First-principles data

Task: estimate the r2SCAN result for Ir3Mn4PtSn4 (space group P-43m) (remark: not the ground state).
Answer: mean density of states in a window of roughly ±0.4 eV centred on EF 0.637 states/eV per atom, spin polarization ratio near the Fermi energy -27.01 %, shear modulus (VRH average) 33.74 GPa, aggregate Young's modulus Y (VRH) 92.93 GPa, maximum atom-resolved spin moment 4.077 Bohr magnetons and ΔH_mix relative to MnPtSn (F-43m) and MnIrSn (F-43m) 1.769 meV/atom

Task: estimate the HSE06 result for a Zn atom occupying an Al lattice site in Ag7Al (space group P4/mmm) (1 out of 4) (remark: doubtful).
Answer: mean density of states in a window of roughly ±0.4 eV centred on EF 0.263 states/eV per atom

Task: estimate the PBEsol result for a neutral O vacancy in ScCu6O8 (space group Fm-3m) (30-atom cell).
Answer: mean density of states in a window of roughly ±0.4 eV centred on EF 0.462 states/eV per atom

Q: What does PBEsol give for a neutral Mg antisite on the Li site (site 1 of 2) in Li2MgO4Ru (space group P2/m) (supercell of 32 atoms)?
A: The mean density of states in a window of roughly ±0.4 eV centred on EF is 0.338 states/eV per atom, the spin polarization ratio near the Fermi energy is -67.14 %, the net spin magnetisation per cell is 6.947 Bohr magnetons and the maximum atom-resolved spin moment is 1.129 Bohr magnetons.

Task: estimate the PBEsol result for Sn substituting for Si in Zr2Si (space group I4/mcm) (1 in 8).
Answer: mean density of states in a window of roughly ±0.4 eV centred on EF 0.615 states/eV per atom

Task: estimate the HSE06 result for a neutral Y-on-Ru antisite in YRu2Ga2C (space group P4/mmm) (24-atom cell).
Answer: mean density of states in a window of roughly ±0.4 eV centred on EF 0.343 states/eV per atom

Task: estimate the OFR2 result for a W atom occupying a Ta lattice site in C5NbSi3Ta (space group P3m1) (1 out of 4).
Answer: mean density of states in a window of roughly ±0.4 eV centred on EF 0.341 states/eV per atom

Task: estimate the r2SCAN result for a neutral Sc vacancy in ScTiIrNi (space group F-43m) (32-atom cell) (remark: doubtful: the cell may not be fully relaxed).
Answer: mean density of states in a window of roughly ±0.4 eV centred on EF 0.767 states/eV per atom

Q: What does HSE06 give for a Mo atom occupying a Hf lattice site (4-fold site) in C5Hf2Ti6 (space group Cm) (1 out of 4)?
A: The mean density of states in a window of roughly ±0.4 eV centred on EF is 0.323 states/eV per atom.

Task: estimate the OFR2 result for Co7Ge3Si3Zr4 (space group R3m).
Answer: mean density of states in a window of roughly ±0.4 eV centred on EF 0.523 states/eV per atom

Q: What does r2SCAN give for a neutral Al-on-Ga antisite in Y2Ga3Al3 (space group R-3m) (32-atom cell)?
A: The mean density of states in a window of roughly ±0.4 eV centred on EF is 0.327 states/eV per atom.

Q: What does vdW-DF3-opt2 give for a Na atom occupying a Hf lattice site in C2HfNb2 (space group C2/m) (1 out of 7)?
A: The mean density of states in a window of roughly ±0.4 eV centred on EF is 0.430 states/eV per atom.

Q: What does SG4 give for neutral interstitial Zn in Au4Ca3In2Zn2 (space group P-3m1) (supercell of 33 atoms)?
A: The mean density of states in a window of roughly ±0.4 eV centred on EF is 0.441 states/eV per atom.

Task: estimate the r2SCAN result for a Si atom occupying a Ge lattice site (site 2 of 3) in Ge4Ta3Ti3 (space group C2) (1 out of 12).
Answer: mean density of states in a window of roughly ±0.4 eV centred on EF 0.356 states/eV per atom

Q: What does PBEsol give for an Al atom occupying an In lattice site (site 2 of 2) in In3Pt12Zr (space group P4/mmm) (1 out of 6)?
A: The mean density of states in a window of roughly ±0.4 eV centred on EF is 0.567 states/eV per atom.

Task: estimate the PBEsol result for As substituting for Si in SrAgSi (space group P63/mmc) (1 in 8).
Answer: mean density of states in a window of roughly ±0.4 eV centred on EF 0.660 states/eV per atom